## SnSiGe2 (P31m), -1.5% (0001) biaxial strain
PBEsol results
lattice constant a: 7.009 Å
lattice constant c: 6.832 Å
density: 5.005 g/cm³
mean distance to the nearest neighbour: 2.439 Å
shortest distance from Si to its first shell of neighbours: 2.396 Å
longest distance from Si to its first shell of neighbours: 2.524 Å

## Cu2CdTiTe4 (I-42m), +1% uniaxial strain along [110]
PBE results
volume: 30 Å³ per atom

## AlGaIn4N6 (P3m1)
PET-OMAD-S (machine-learned potential) results
remark: without LO-TO splitting
top optical phonon: 730 cm⁻¹

## Zr2N2S (P63/mmc), +3% uniaxial strain along [1-100]
LDA results
remark: without LO-TO splitting
top optical phonon: 648 cm⁻¹

## Ga3P2N, sheet
HSE03 results
ionization potential: 5.2 eV

## Ga4SbP3As2 (Cm), +2% (001) biaxial strain
PBE0@PBE results
calculated smallest direct gap: 1.333 eV

## PbCdO2, 2D slab, biaxial in-plane strain ε = +2%
HSE03 results
ionization potential: 4.5 eV

## rock-salt lead telluride
LDA results
longitudinal speed of sound in a polycrystal: 3.214 km/s
transverse speed of sound in a polycrystal: 1.861 km/s
elastic Debye temperature: 193.2 K
measured: longitudinal speed of sound 2900 m/s (NaCl type), transverse speed of sound 1559 m/s, Debye temperature 130 K (calorimetric, average over 20-260 K)

## NbVK2O6 (Fm-3m)
MACE-MPA-0 (machine-learned potential) results
longitudinal speed of sound in a polycrystal: 8.502 km/s
transverse speed of sound in a polycrystal: 4.966 km/s
elastic Debye temperature: 709.2 K

## Ge2As2O5 (P-3m1)
rev-vdW-DF2 results
volume: 13 Å³ per atom

## zinc telluride (P3m1)
PBE0@PBE results
calculated smallest direct gap: 2.785 eV
measured: ZnTe (cubic, F-43m): band gap 2.2 eV (298 K)

## Co4CdZnO8 (F-43m)
CHGNet 0.3.0 (machine-learned potential) results
remark: without LO-TO splitting
top optical phonon: 624 cm⁻¹